Computed values

ωB97X-D3(BJ) predicts that gaseous PH2(NHtBu) (name: (tert-butylamino)phosphine) has a P Hirshfeld charge of 0.08 e, a Hirshfeld partial charge of each terminal H ligand at the P center of -0.03 e and a Hirshfeld charge on the tert-butylamido ligand of -0.03 e.